Nd2NiO4 (neodymium nickel oxide) (I4/mmm) (-1% biaxial strain in the (110) plane) was studied in PET-OMat-S (machine-learned potential), where its energy relative to the unstrained cell equals 2.580 meV/atom and its mean in-plane stress, positive in tension equals -3.040 GPa. chalcopyrite BeSiN2 (I-42d) (+2.4% uniaxial strain along [001]) was studied in GGA-PBEsol, where its energy relative to the unstrained cell equals 4.560 meV/atom and its uniaxial stress, positive in tension equals 7.673 GPa. Sr2ZrSnO6 (strontium zirconium tin oxide) (I4/m) (-2% biaxial strain in the (110) plane) was studied in GGA-PBE, where its energy relative to the unstrained cell equals 11.41 meV/atom and its mean in-plane stress, positive in tension equals -6.647 GPa. antifluorite Na2S (-0.8% biaxial strain in the (001) plane) was studied in PET-OMat-S (machine-learned potential), where its energy relative to the unstrained cell equals 0.475 meV/atom and its mean in-plane stress, positive in tension equals -0.412 GPa.